Computed values

With r²SCAN on r²SCAN+rVV10 geometries, we obtain for a surface Cu atom (bonded to 8 Cu, and to C of the adsorbate; 0.1 Å above the adsorbate-free surface's top heavy atom; one of 2 alike) beside reacted InMe3 (split into CH3In (on Cu) and 2 × CH3 (on Cu)) on bare Cu(100) surface (surface concentration Γ = 0.99 nm⁻²) (remark: other products may be lower) a ground-state partial charge on Cu from Bader analysis of 0.15 e and a Bader charge on core-ionised Cu, counting the hole's positive charge of 0.64 e.
With DFT (r2SCAN), we obtain for the O_i–S_Mo defect pair in cubic Mo (Im-3m) (supercell with 108 lattice sites) (remark: not checked against measurements; the interaction reaches far, so further shells and periodic images may matter) a binding energy (most stable structure identified, positive for attraction and negative for repulsion) of 1.810 eV.
With DFT (r2SCAN), we obtain for non-polar orthorhombic (Pbcn) Hf0.5Zr0.5O2 with S on 6.25% of the anion sites (stress-free, Hf16Zr16O60S4 SQS supercell, one configuration) (remark: not checked against measurements) a min(apc, bpc, cpc) of 5.044 Å, a middle pseudocubic lattice parameter of 5.259 Å and a longest pseudocubic lattice parameter of 5.745 Å.
Calculations on (110) cleavage of tetragonal Pt2Si (I4/mmm) (for a stepped cleave in a cell measuring 5.58 by 5.96 Å) with r²SCAN+rVV10 on r²SCAN geometries (remark: not checked against measurements) yield a Griffith work of fracture after relaxation (both fracture surfaces together, lowest-energy structure identified by r2SCAN) of 4.11 J/m^2.
Calculations on the band of the O-H stretch of OH bonded to Si (one mode per cell) at the reacting site after the step H2O(g) → OH* + H* (at two bonded surface atoms (bare Si and bare Si)) on otherwise hydrogen-terminated Si(110) surface (cell area 1.3 nm²) with rev-vdW-DF2 (remark: the product may have lower forms) yield an ω_harm of 3608 1/cm.
With rev-vdW-DF2, we obtain for CCHCHCHCCC/RuAl(110) with mixed Al/Ru termination a shortest C–Al bond length between adsorbate and surface of 2.09 Å, a shortest C–Ru bond length between adsorbate and surface of 1.98 Å and a largest C-C bond length inside the adsorbate of 1.40 Å.
Calculations on the etch step *Ni + *Br → NiBr(g) (the Ni is an adatom, and takes Br from the terrace) on Ni(111) with 1.2 Br per nm² on its terrace (0.83 nm² cell) with RPBE//r²SCAN+rVV10 (remark: not checked against measurements; the open-shell product is less sure) yield a ΔE to the separated products of 2.41 eV and an energy to desorb the gaseous product of 2.57 eV.
Calculations on Rh(100) with adsorbed CHCF2 with optB88-vdW//rev-vdW-DF2 (remark: the same calculation in rev-vdW-DF2 missed its lab check) yield an energy of formation from CH4(g), HF(g) and H2(g) of 2.78 eV.
With transition-state theory with Eckart tunneling on r²SCAN-D4//ωB97X-D3(BJ), we obtain for Ir(CH2CHCH2)(CO)2 + N2O → IrO(CH2CHCH2)(CO)2 + N2 (O transfer, gas phase) (remark: the same calculation in ωB97M-V missed its lab check on rates; a far lower saddle may exist) a base-10 logarithm of the limiting high-pressure rate constant k∞ in cm³ molecule⁻¹ s⁻¹ at 100 °C of -36.4, a base-10 logarithm of the limiting high-pressure rate constant k∞ in cm³ molecule⁻¹ s⁻¹ at 200 °C of -31.4, a base-10 logarithm of the limiting high-pressure rate constant k∞ in cm³ molecule⁻¹ s⁻¹ at 300 °C of -28.1 and a base-10 logarithm of the limiting high-pressure rate constant k∞ in cm³ molecule⁻¹ s⁻¹ at 400 °C of -25.8.
Calculations on Cu atom adsorption on the (100) surface of cubic NTi (Fm-3m) (unreconstructed, with the step along [010], on the vicinal (501) surface with terraces 10.5 Å wide, one Cu per 8.4 Å of step, with Cu at the step, bonded to 1 N of the terrace, 1 Ti of the step's edge and 1 Ti of the terrace) with DFT-PBEsol (remark: not checked against measurements; on a coarse k-mesh; may be a saddle) yield an energy relative to the most stable step site of 1.43 eV.
With DFT-PBEsol, we obtain for the band of the O-H stretch of hydrogen-bonded OH bonded to Ga and In (one mode per cell) at the reacting site before the step O-H* + HfCl4 → O-HfCl3* + HCl on a-InGaZnO4 (6.9 OH/nm²) (cell area 1.2 nm²) (remark: not checked against measurements; one small patch, and a learned potential made the glass) an infrared band strength per cell for out-of-plane polarisation of 8.9 km/mol.
Calculations on CH2 substituting for N in freestanding monolayer h-BN with hybrid DFT (HSE06) (remark: the same atoms are lower as another defect; a lower bound, as the guest's own compounds aren't counted; not checked against measurements) yield a neutral formation energy, B-rich, with C from graphite and H from H2 gas of 2.27 eV and a neutral formation energy, N-rich, with C from graphite and H from H2 gas of 4.94 eV.
Calculations on an O atom (bonded to 1 In and 3 Zn; 3.37 Å from the defect) at interstitial H (charge -1; as a hydroxyl; nearest metals Zn at 2.5 Å, Zn at 2.6 Å, Zn at 2.6 Å, Zn at 2.7 Å and In at 2.7 Å) in amorphous ternary oxide containing indium and zinc in a mole ratio of 1 to 5 with DFT (r2SCAN) (remark: such values missed their lab check; a learned potential made the glass; it may ionize in a larger cell; metals trap two of the electrons, and in HSE06 such forms are almost never as stable as charge +1; includes a lasting rearrangement of the glass) yield a ¹⁷O C_Q of 4.03 MHz and a quadrupole asymmetry parameter η of 0.28.
With r²SCAN-D4/SMD//B3LYP-D4, we obtain for Si-O bond breaking by H3PO4(aq) in SiO2 modeled as a Si(OH)F2-OSiH3 cluster (explicit solvation by 6 further H2O, 1 mol dm⁻³ etchant, by an associative mechanism) (remark: this method missed its lab check; the change with temperature is unreliable) a log10 of the per-bond transition state theory rate in s⁻¹ at 80 °C in 1 M etchant of 3.9 and a log10 of the per-bond transition state theory rate in s⁻¹ at 160 °C in 1 M etchant of 3.6.
Calculations on the reaction MoN(PF3)3* → Mo(PF3)3* + N* on Mo/N-terminated β-Mo2N(001) with harmonic transition-state theory on optB88-vdW//rev-vdW-DF2 (remark: the same calculation in rev-vdW-DF2 missed its lab check on barriers) yield a log10 of the site-normalized backward rate constant in s⁻¹ at unit coverages, 300 °C of 8.3.
Calculations on a Cd-for-C substitution in cubic CTi (Fm-3m) (rich limits from the elemental reference phases or the onset of spontaneous vacancy formation, neglecting secondary compound phases) with RPBE on r²SCAN geometries (remark: not checked against measurements) yield a defect formation energy of dissolved Cd, Ti-rich chemical potentials, bulk Cd reference of 4.98 eV and a defect formation energy of dissolved Cd, C-rich chemical potentials, bulk Cd reference of 5.48 eV.